Calculated properties

Q: What does r2SCAN give for FeRh4Pt5 (Pmmm)?
A: The n(Fe 3d) per atom summed over filled states is 6.4, the Fe 3d-band center vs. E_F (occupied states) is -3.59 eV, the n(Rh 4d) per atom summed over filled states is 8.2, the Rh 4d-band center vs. E_F (occupied states) is -2.76 eV, the n(Pt 5d) per atom summed over filled states is 8.9 and the Pt 5d-band center vs. E_F (occupied states) is -3.79 eV.

Task: estimate the r2SCAN result for Dy2Mo3Si4 (P2_1/c).
Answer: n(Dy 5d) per atom summed over filled states 2.4, Dy 5d-band center vs. E_F (occupied states) -3.02 eV, n(Mo 4d) per atom summed over filled states 5.4, Mo 4d-band center vs. E_F (occupied states) -2.60 eV, n(Si 3p) per atom summed over filled states 2.7 and Si 3p-band center vs. E_F (occupied states) -3.58 eV

Q: What does r²SCAN+U give for CuMnCr2O6 (P1)?
A: The n(O 2p) per atom summed over filled states is 5.0 and the normalized first moment of the occupied O 2p projected density of states about the VBM is -4.08 eV.

Task: estimate the r²SCAN+rVV10 result for KZnAsSe3 (P2_1/m).
Answer: n(K 3p) per atom summed over filled states 6.0, normalized first moment of the occupied K 3p projected density of states about the VBM -13.60 eV, n(Zn 3d) per atom summed over filled states 10, normalized first moment of the occupied Zn 3d projected density of states about the VBM -6.39 eV, n(As 4s) per atom summed over filled states 1.9 and normalized first moment of the occupied As 4s projected density of states about the VBM -9.76 eV